First-principles data

Formula, Symmetry, Case, Functional, Remark, Result
wurtzite ZnO, P63mc, N on O's site next to interstitial Li, DFT-HSE06, N_O–Li_i(+4) may not be converged, (4+/+) thermodynamic transition level above the valence band edge 0.07 eV; (4+/+) thermodynamic transition level below the conduction band edge 2.46 eV
AgCd2InS4, I-42m, N on S's site, r2SCAN+rVV10 with HSE06 band edges, -, (0/-) thermodynamic transition level above the valence band edge 0.69 eV; (0/-) thermodynamic transition level below the conduction band edge 1.07 eV
yttrium vanadate (YVO₄), Cmcm, O self-interstitial, DFT-HSE06, further charges may be stable, (2+/+) thermodynamic transition level above the valence band edge 0.80 eV; (2+/+) thermodynamic transition level below the conduction band edge 4.08 eV; (+/0) thermodynamic transition level above the valence band edge 1.58 eV; (+/0) thermodynamic transition level below the conduction band edge 3.30 eV; (0/2-) thermodynamic transition level above the valence band edge 3.16 eV; (0/2-) thermodynamic transition level below the conduction band edge 1.72 eV
SrZrO3, Pnma, Pr on Sr's site, DFT-HSE06, further charges may be stable; 4f levels left out, (+/0) thermodynamic transition level above the valence band edge 5.31 eV; (+/0) thermodynamic transition level below the conduction band edge 0.00 eV
rutile germanium(IV) oxide, P4₂/mnm, complex of an Al substitutional on Ge and a N substitutional on O, DFT-r2SCAN, Al_Ge–N_O(+4) may not be converged; Al_Ge–N_O(+3) has rearranged away from the named sites, (4+/3+) thermodynamic transition level above the valence band edge -0.19 eV
strontium molybdate(VI) (SrMoO₄), P2₁/c, "O vacancy, crystallographic site 4e, x/a = 0.12, y/b = 0.65, z/c = 0.61", DFT-HSE06, -, (2+/+) thermodynamic transition level above the valence band edge 3.89 eV; (2+/+) thermodynamic transition level below the conduction band edge 1.85 eV; (+/0) thermodynamic transition level above the valence band edge 4.16 eV; (+/0) thermodynamic transition level below the conduction band edge 1.59 eV; (0/-) thermodynamic transition level above the valence band edge 5.37 eV; (0/-) thermodynamic transition level below the conduction band edge 0.37 eV
chalcopyrite beryllium silicon nitride, -, C substitutional on N, r2SCAN with HSE06 band edges, -, (3+/2+) thermodynamic transition level above the valence band edge 0.02 eV; (3+/2+) thermodynamic transition level below the conduction band edge 4.85 eV; (2+/+) thermodynamic transition level above the valence band edge 0.41 eV; (2+/+) thermodynamic transition level below the conduction band edge 4.46 eV; (+/0) thermodynamic transition level above the valence band edge 0.98 eV; (+/0) thermodynamic transition level below the conduction band edge 3.89 eV
magnesium selenate (MgSeO₄), Cmcm, Er substitutional on Mg, DFT-HSE06, 4f levels left out, (+/-) thermodynamic transition level above the valence band edge 4.03 eV; (+/-) thermodynamic transition level below the conduction band edge 1.32 eV